Calculated properties

According to r²SCAN+rVV10, tetragonal Cu3SiTe4 in I-42m, No. 121 has a minimum plasma frequency over all directions of 3.13 eV, a ħω_p (largest principal component) of 3.19 eV, a plasma frequency for light polarized along a of 3.19 eV, a b-axis plasma frequency of 3.19 eV, a plasma frequency ω_p along c of 3.13 eV and an RMS Fermi velocity v_F,rms of 4.42 10⁵ m/s. At the DFT-r2SCAN level, the trigonal GaCo6Mn5 (10-11) surface in P-3m1, No. 164 shows a surface energy per unit area of 2.36 J m⁻². According to DFT-r2SCAN, cubic AlCoRh2 in Fm-3m, No. 225 has a calculated band gap of 0.00 eV. At the r²SCAN+rVV10 level, YTeBr in Pmmn shows an E_form of -1.87 eV per atom. At the DFT-HSE06 level, Cu6Zn3Sn3Se4S8 in Cm shows a calculated band gap of 0.93 eV. According to r²SCAN+rVV10, monoclinic Bi3Pt2Sb in P2_1, No. 4 has a total magnetic moment per atom of 0.00 Bohr magnetons per atom. At the r²SCAN with the coupling to phonons level, orthorhombic GaPdSm in Pnma, No. 62 shows an electronic heat capacity coefficient γ_el (r2SCAN functional) of 6.34 mJ/(mol K²). At the DFT-r2SCAN level, CdAlAsSe in Pca21 shows a hydrostatic piezoelectric charge coefficient of 0.8 pC/N, a minimum principal converse piezoelectric coefficient d with the field along the polar axis of -1.44 pC/N, a highest piezoelectric charge constant in shear of 4.7 pC/N and a maximum thickness-shear electromechanical coupling coefficient k² of 0.5 %. According to Ziman's formula (on r²SCAN's electron-phonon coupling, with PBEsol's spin-orbit correction), monoclinic Ag4Pt3 in C2/m, No. 12 has a temperature coefficient of the phonon-limited resistivity at 300 K (r2SCAN, with any spin-orbit correction) of 0.347 % per K. According to DFT-r2SCAN, orthorhombic NiLaGe2 in Cmcm, No. 63 has a theoretical density of 7.36 g/cm³, an energy relative to competing phases of -47 meV/atom, a cohesive energy of the solid of 4.90 eV per atom and a N(E_F) of 0.45 per eV per atom. At the Boltzmann equation in r²SCAN+U, with Mn's mass set to 24.3 level, galaxite (Al2MnO4) (temperature: 300, mass of: Mn, mass: 24.3) (remark: without scattering by spins) shows a κ_l,avg (300 K, BTE, r2SCAN+U, mass of one element modified) of 22.14 W/m-K, a κ_L along the highest-κ_L direction with one element's mass modified (BTE, r²SCAN+U, 300 K) of 22.14 W/m-K, a lowest directional κ_L at 300 K (r2SCAN+U, phonon BTE, one element's mass altered) of 22.14 W/m-K, a max/min anisotropy of κ_lat at 300 K from the r2SCAN+U phonon BTE with mass substitution on one element of 1.00, a directionally averaged lattice thermal conductivity of the isotopically pure crystal at 300 K from the Boltzmann transport equation using r²SCAN+U, with an altered atomic mass for one element of 22.18 W/m-K and a κ_L along a at 300 K (r2SCAN+U BTE, one element's mass changed) of 22.14 W/m-K. At the DFT-PBEsol level, the orthorhombic Ti4SiN2 (130) surface in Cmcm, No. 63 shows an E_vac − E_F of 3.89 eV. At the r²SCAN with the coupling to phonons level, orthorhombic La4P3Se in Cmmm, No. 65 shows a Sommerfeld constant from r2SCAN with any spin-orbit coupling correction included of 5.77 mJ/(mol K²). At the DFT-r2SCAN level, the hexagonal MgSc2N (10-12) surface in P6_3/mmc, No. 194 shows a surface energy per unit area of 1.27 J m⁻². According to DFT-r2SCAN, Zr4ON3 in Pm-3m (element: N, hole: whole) has an energy separation from the first inflection point to the first maximum of 2.5 eV. According to DFT-r2SCAN, the (110) surface of NiSb2O4 in P42/mbc has a surface energy per unit area of 0.35 J m⁻². At the Boltzmann equation in r²SCAN+U level, trigonal Ni2CaF6 in P-31m, No. 162 (remark: without scattering by spins) shows a r2SCAN+U anisotropy ratio (max/min) of the lattice thermal conductivity at 300 K of 1.54, a lattice thermal conductivity κ_l along the lowest-conductivity direction, calculated with r²SCAN+U at 300 K of 5.74 W/m-K and a directionally averaged κ_L at 300 K (BTE, r2SCAN+U) of 7.80 W/m-K. According to DFT-r2SCAN, the (20-21) surface of WC-type NbN in P-6m2 has a surface energy per unit area of 2.95 J m⁻². At the r²SCAN+U level, orthorhombic FeMg3Si2O8 in Pmc2_1, No. 26 shows a shear modulus μ of 73 GPa and an E of 185 GPa. At the DFT-HSE06 level, LaZnPO in R-3m shows a total magnetic moment per atom of 0.00 Bohr magnetons per atom. According to DFT-r2SCAN, Sr3Nb2O8 in R-3m has a total magnetic moment per atom of 0.00 Bohr magnetons per atom. At the DFT-r2SCAN level, the hexagonal Ga3Co2Sr (20-21) surface in P6/mmm, No. 191 shows an E_vac − E_F of 3.35 eV. At the r²SCAN with spin-orbit coupling level, tetragonal HgNa2O2 in I4/mmm, No. 139 shows a VBM spin splitting (r2SCAN) of 0.000 meV, a r²SCAN linear spin-splitting constant α_VBM of 0.00 eV Å, a relative weight of the Rashba component in the r2SCAN valence-band-edge spin texture of 0.00 %, a CB-edge spin splitting Δ_c from r2SCAN of 0.000 meV and a linear-in-k spin-splitting parameter of the conduction band edge from r²SCAN of 0.00 eV Å. At the G0W0 with spin-orbit coupling level, cubic Cs2GeF6 in Fm-3m, No. 225 shows a calculated band gap of 11.27 eV.